DFT results

With Boltzmann transport at a constant relaxation time (r2SCAN's bands fitted to HSE06's, with spin-orbit coupling), we obtain for calcium platinum hydride (Ca₂PtH₄) (space group I4/mmm) (temperature: 600, bands: hse06, doping: 20) a Seebeck coefficient with 10²⁰ holes per cm³ at 600 K from the bands alone of 131 μV/K, a conductivity mass with 10²⁰ holes per cm³ at 600 K of 0.36 mₑ, a complexity factor with 10²⁰ holes per cm³ at 600 K of 2.1, a peak power factor with holes at 600 K for 10 fs of 13.6 μW/(cm K²), a peak power factor with holes at 600 K for 10 fs along the best axis of 20.4 μW/(cm K²) and a ratio of the best axis's peak power factor with holes at 600 K to the worst axis's at that doping of 1000. With Boltzmann transport at a constant relaxation time (r2SCAN's bands fitted to HSE06's, with spin-orbit coupling), we obtain for sodium platinum hydride (Na₂PtH₄) (space group I4/mmm) (temperature: 600, bands: hse06, doping: 20) a Seebeck coefficient with 10²⁰ holes per cm³ at 600 K from the bands alone of 380 μV/K, a conductivity mass with 10²⁰ holes per cm³ at 600 K of 4.23 mₑ, a complexity factor with 10²⁰ holes per cm³ at 600 K of 1.1, a peak power factor with holes at 600 K for 10 fs of 20.5 μW/(cm K²), a peak power factor with holes at 600 K for 10 fs along the best axis of 39.7 μW/(cm K²) and a ratio of the best axis's peak power factor with holes at 600 K to the worst axis's at that doping of 3.6. Calculations on intermetallic Li₄SrBi₂ (space group P6₃/mmc) (temperature: 600, bands: hse06, doping: 20) with Boltzmann transport at a constant relaxation time (r2SCAN's bands fitted to HSE06's, with spin-orbit coupling) yield a Seebeck coefficient with 10²⁰ holes per cm³ at 600 K from the bands alone of 102 μV/K, a conductivity mass with 10²⁰ holes per cm³ at 600 K of 0.38 mₑ, a complexity factor with 10²⁰ holes per cm³ at 600 K of 1.1, a peak power factor with holes at 600 K for 10 fs of 7.7 μW/(cm K²), a peak power factor with holes at 600 K for 10 fs along the best axis of 19.6 μW/(cm K²) and a ratio of the best axis's peak power factor with holes at 600 K to the worst axis's at that doping of 2.1. With Boltzmann transport at a constant relaxation time (r2SCAN's bands fitted to HSE06's, with spin-orbit coupling), we obtain for potassium lithium copper arsenide (KLi₂Cu₃As₂) (space group R3̄m) (temperature: 600, bands: hse06, doping: 20) a Seebeck coefficient with 10²⁰ holes per cm³ at 600 K from the bands alone of 143 μV/K, a conductivity mass with 10²⁰ holes per cm³ at 600 K of 0.47 mₑ, a complexity factor with 10²⁰ holes per cm³ at 600 K of 1.5, a peak power factor with holes at 600 K for 10 fs of 13.3 μW/(cm K²), a peak power factor with holes at 600 K for 10 fs along the best axis of 17.7 μW/(cm K²) and a ratio of the best axis's peak power factor with holes at 600 K to the worst axis's at that doping of 3.8. With Boltzmann transport at a constant relaxation time (r2SCAN's bands fitted to HSE06's, with spin-orbit coupling), we obtain for lithium hydride (space group P6₃/mmc) (temperature: 600, bands: hse06, doping: 20) a Seebeck coefficient with 10²⁰ holes per cm³ at 600 K from the bands alone of 350 μV/K, a conductivity mass with 10²⁰ holes per cm³ at 600 K of 1.15 mₑ, a complexity factor with 10²⁰ holes per cm³ at 600 K of 5.3, a peak power factor with holes at 600 K for 10 fs of 68.9 μW/(cm K²), a peak power factor with holes at 600 K for 10 fs along the best axis of 103.9 μW/(cm K²) and a ratio of the best axis's peak power factor with holes at 600 K to the worst axis's at that doping of 2.0. Calculations on lead(II) telluride (space group P6₃/mmc) (temperature: 600, bands: hse06, doping: 20) with Boltzmann transport at a constant relaxation time (r2SCAN's bands fitted to HSE06's, with spin-orbit coupling) yield a Seebeck coefficient with 10²⁰ holes per cm³ at 600 K from the bands alone of 201 μV/K, a conductivity mass with 10²⁰ holes per cm³ at 600 K of 0.39 mₑ, a complexity factor with 10²⁰ holes per cm³ at 600 K of 4.3, a peak power factor with holes at 600 K for 10 fs of 74.4 μW/(cm K²), a peak power factor with holes at 600 K for 10 fs along the best axis of 184.2 μW/(cm K²) and a ratio of the best axis's peak power factor with holes at 600 K to the worst axis's at that doping of 7.6.